Calculations on a (0001) film of EuHg3 (about 8 Å thick) with PBEsol+SOC (remark: not the ground state) yield a density of states within about 0.2 eV of the Fermi energy of 1.318 states/eV per atom, a largest on-site spin moment of 6.606 μB and a maximum absolute local orbital moment of 0.304 μB. With r²SCAN+SOC, we obtain for Au3Zn (11-20) in P-6m2 (8.7 Å thin film) (remark: doubtful) a density of states within about 0.2 eV of the Fermi energy of 0.232 states/eV per atom. Calculations on NiCu3 in P4/mmm with HISS yield a density of states within about 0.2 eV of the Fermi energy of 0.305 states/eV per atom and a Fermi velocity averaged over the Fermi surface of 9.256 10⁵ m/s. With DFT-HSE06, we obtain for MgTaRh2 (110) in P4/mmm (4.3 Å thin film) a density of states within about 0.2 eV of the Fermi energy of 0.611 states/eV per atom. With DFT (LDA), we obtain for Sr4IrAu (101) in P4/mmm (4.2 Å thin film) (remark: doubtful) a density of states within about 0.2 eV of the Fermi energy of 0.284 states/eV per atom. Calculations on the (001) surface of BaPtGa in P213 (3.4 Å film) with DFT-PBEsol (remark: doubtful) yield a density of states within about 0.2 eV of the Fermi energy of 0.694 states/eV per atom. With DFT-r2SCAN, we obtain for the (010) surface of ZrCuGa in Pnma (4.1 Å film) a density of states within about 0.2 eV of the Fermi energy of 0.820 states/eV per atom. With HSE12s, we obtain for Cu4Al (0001) in P-3m1 (20.3 Å thin film) a density of states within about 0.2 eV of the Fermi energy of 0.235 states/eV per atom. With WC, we obtain for Sc4TiN4 (100) in I4/m (13.9 Å thin film) a density of states within about 0.2 eV of the Fermi energy of 0.450 states/eV per atom. With OFR2, we obtain for PdAg in P-6m2 a density of states within about 0.2 eV of the Fermi energy of 0.467 states/eV per atom and a Fermi velocity averaged over the Fermi surface of 6.591 10⁵ m/s. With DFT-r2SCAN, we obtain for Ag4TeSe5 (110) in I4/m (6.2 Å thin film) a density of states within about 0.2 eV of the Fermi energy of 0.602 states/eV per atom. Calculations on ScZrAl (100) in I4mm (11.0 Å thin film) with MVS yield a density of states within about 0.2 eV of the Fermi energy of 0.925 states/eV per atom. Calculations on a thin film exposing the (11-20) face of CoPt2Ni2Si4 (thickness ≈ 8 Å) with DFT-r2SCAN yield a density of states within about 0.2 eV of the Fermi energy of 0.595 states/eV per atom. Calculations on RhPt4 (10-11) in R-3m (4.8 Å thin film) with r²SCAN+rVV10+SOC yield a density of states within about 0.2 eV of the Fermi energy of 1.536 states/eV per atom. With DFT-HSE06, we obtain for the (110) surface of Ga2Al3O8 in C2/m (14.5 Å film) a density of states within about 0.2 eV of the Fermi energy of 0.344 states/eV per atom. Calculations on the (100) surface of Hf3CoGa3 in C2/m (9.3 Å film) with DFT-HSE06 yield a density of states within about 0.2 eV of the Fermi energy of 0.477 states/eV per atom.